Simulation summary

| formula | symmetry | case | method | remark | result |
|---|---|---|---|---|---|
| rutile GeO2 | P42/mnm | Ga on Ge's site | HSE06 | not checked against measurements | zero phonon line (electron capture at charge 0) 3.57 eV; relaxation energy (electron capture at charge 0) 1.29 eV; mean phonon energy (electron capture at charge 0) 60 meV; lower bound on the Huang Rhys factor (electron capture at charge 0) 21.4; classical barrier to nonradiative capture (electron capture at charge 0) 1.00 eV; emission peak if radiative (electron capture at charge 0) 2.28 eV |
| Al7BN8 | Cm, monoclinic | substitutional Mo impurity at the B site, an ordered alloy | HSE06 | - | zero phonon line (hole capture at charge 0) 3.25 eV; relaxation energy (hole capture at charge 0) 0.80 eV; mean phonon energy (hole capture at charge 0) 85 meV; lower bound on the Huang Rhys factor (hole capture at charge 0) 9.4; classical barrier to nonradiative capture (hole capture at charge 0) 1.88 eV; emission peak if radiative (hole capture at charge 0) 2.45 eV |
| rutile TiO2 | P42/mnm, tetragonal | substitutional Pt impurity at the Ti site | DD-RSH-CAM | a charge may not be stable | zero phonon line (electron capture at charge +1) 3.03 eV; relaxation energy (electron capture at charge +1) 1.20 eV; mean phonon energy (electron capture at charge +1) 59 meV; lower bound on the Huang Rhys factor (electron capture at charge +1) 20.2; classical barrier to nonradiative capture (electron capture at charge +1) 0.70 eV; emission peak if radiative (electron capture at charge +1) 1.84 eV |
| alpha-Si3N4 | - | substitutional K impurity at the Si site, on the 6c site with 4 N neighbours at a mean 1.74 Å | DD-RSH-CAM | a charge may not be stable | zero phonon line (hole capture at charge -2) 4.06 eV; relaxation energy (hole capture at charge -2) 3.11 eV; mean phonon energy (hole capture at charge -2) 34 meV; lower bound on the Huang Rhys factor (hole capture at charge -2) 91.1; classical barrier to nonradiative capture (hole capture at charge -2) 0.07 eV |
| Si2CN4 | Aea2 | H on N's site, on the 8b site with 1 C neighbours at a mean 1.21 Å | r²SCAN with HSE06 band edges | - | zero phonon line (electron capture at charge +2) 4.17 eV; relaxation energy (electron capture at charge +2) 1.82 eV; mean phonon energy (electron capture at charge +2) 101 meV; classical barrier to nonradiative capture (electron capture at charge +2) 0.76 eV; emission width at 300 K (electron capture at charge +2) 1.03 eV |
| Dy2O3 | Ia-3 | Si on O's site | DD-RSH-CAM | - | zero phonon line (electron capture at charge +5) 3.37 eV; relaxation energy (electron capture at charge +5) 1.08 eV; emission peak if radiative (electron capture at charge +5) 2.29 eV; emission width at 300 K (electron capture at charge +5) 0.60 eV |
| B-Ta2O5 | - | Cr interstitial | DD-RSH-CAM | a lower state may be missing; a charge may not be stable; this method missed its lab check on levels | zero phonon line (electron capture at charge +4) 4.53 eV; relaxation energy (electron capture at charge +4) 1.38 eV; mean phonon energy (electron capture at charge +4) 83 meV; lower bound on the Huang Rhys factor (electron capture at charge +4) 16.6; classical barrier to nonradiative capture (electron capture at charge +4) 1.79 eV; emission peak if radiative (electron capture at charge +4) 3.15 eV |
| tetragonal TiBaO3 | P4mm, tetragonal | substitutional Ta impurity at the Ba site | DD-RSH-CAM | the perfect host is probably unstable at 0 K | zero phonon line (hole capture at charge +2) 3.36 eV; relaxation energy (hole capture at charge +2) 1.28 eV; mean phonon energy (hole capture at charge +2) 80 meV; lower bound on the Huang Rhys factor (hole capture at charge +2) 16.0; classical barrier to nonradiative capture (hole capture at charge +2) 0.85 eV; emission peak if radiative (hole capture at charge +2) 2.09 eV |
| rutile SnO2 | P42/mnm, tetragonal | Fe interstitial | HSE06 | a lower state may be missing; this method missed its lab check on levels | zero phonon line (electron capture at charge +3) 1.44 eV; relaxation energy (electron capture at charge +3) 1.04 eV; mean phonon energy (electron capture at charge +3) 63 meV; lower bound on the Huang Rhys factor (electron capture at charge +3) 16.5; classical barrier to nonradiative capture (electron capture at charge +3) 0.04 eV |
| tetragonal TiPbO3 | P4mm, tetragonal | substitutional Cr impurity at the Pb site | r²SCAN with HSE06 band edges | this method missed its lab check on levels | zero phonon line (hole capture at charge 0) 1.55 eV; relaxation energy (hole capture at charge 0) 1.08 eV; mean phonon energy (hole capture at charge 0) 54 meV; classical barrier to nonradiative capture (hole capture at charge 0) 0.05 eV |
| 4H-SiC | - | substitutional Ti impurity at the Si site, on the 2a site with 4 C neighbours at a mean 1.88 Å | DD-RSH-CAM | this method missed its lab check on levels | zero phonon line (hole capture at charge -1) 3.02 eV; relaxation energy (hole capture at charge -1) 0.46 eV; mean phonon energy (hole capture at charge -1) 93 meV; lower bound on the Huang Rhys factor (hole capture at charge -1) 4.9; classical barrier to nonradiative capture (hole capture at charge -1) 3.60 eV; emission peak if radiative (hole capture at charge -1) 2.57 eV |
| cristobalite-like GeSe2 | I-42d, tetragonal | substitutional Zr impurity at the Ge site | r²SCAN+rVV10 with HSE06 band edges | - | zero phonon line (hole capture at charge -2) 1.56 eV; relaxation energy (hole capture at charge -2) 0.43 eV; mean phonon energy (hole capture at charge -2) 17 meV; lower bound on the Huang Rhys factor (hole capture at charge -2) 25.8; classical barrier to nonradiative capture (hole capture at charge -2) 0.74 eV; emission width at 300 K (hole capture at charge -2) 0.36 eV |